Simulation summary

B7InN8 in Cmm2, orthorhombic was studied in rev-vdW-DF2, where its maximum distance from In to its first-shell neighbors equals 1.890 Å.
Within GGA-PBEsol, Au3In in Pmmn, orthorhombic (under uniaxial strain of +1.6% in the [100] direction) is found to have a maximum distance from In to its first-shell neighbors of 2.967 Å and a mean transverse strain ε_trans of -0.710 %.